In the lab, CuGaSe2 (I-42d) shows a band gap of 1.68 eV (chalcopyrite). When chalcopyrite copper gallium diselenide is calculated with DD-RSH-CAM with spin-orbit coupling, the calculated band gap is 1.8 eV.